Simulation summary

Q: What does SevenNet-0 (machine-learned potential) give for Sn substituting for Al (site 2 of 5) in Al2PAs (P-3m1) (1 in 24)?
A: The substitution energy is 1.2 eV.

Q: What does MACE-MPA-0 (machine-learned potential) give for nitrogen-site boron (BN) in Hf4C3N (P4/mmm) ((001)-oriented, in-plane biaxial strain of +1.6%, 1 of 4 sites doped)?
A: The substitution energy is 3.4 eV.

Task: estimate the TPSS result for Nb substituting for Ta in TiWTaC3 (I4mm) (1 in 5) (remark: doubtful: it includes the strain energy of another functional's geometry).
Answer: substitution energy 0.3 eV

Q: What does PBEsol+D3 give for sulfur-site chlorine (ClS) (next to 2 Cd and 2 Hg) in HgCd2S3 (Cm) (1 of 15 replaced) (remark: doubtful: it includes the strain energy of another functional's geometry)?
A: The substitution energy is 0.7 eV.

Task: estimate the r2SCAN result for S substituting for C (next to 1 Hf, 2 Nb and 3 Ta) in Hf2Ta2NbC5 (C2/m) (1 in 15).
Answer: substitution energy 0.6 eV

Q: What does PET-OMat-S+D3(BJ) (machine-learned potential) give for silicon-site cerium (CeSi) (site 2 of 2) in alpha-silicon nitride (1 of 12 replaced)?
A: The substitution energy is 2.6 eV.

Task: estimate the PBEsol result for niobium-site tantalum (TaNb) in rhombohedral perovskite potassium niobium oxide (1 of 9 replaced).
Answer: substitution energy -0.7 eV

Task: estimate the revTPSS result for calcium-site magnesium (MgCa) in NiCaH3 (R-3m) (1 of 7 replaced) (remark: doubtful: it includes the strain energy of another functional's geometry).
Answer: substitution energy 1.7 eV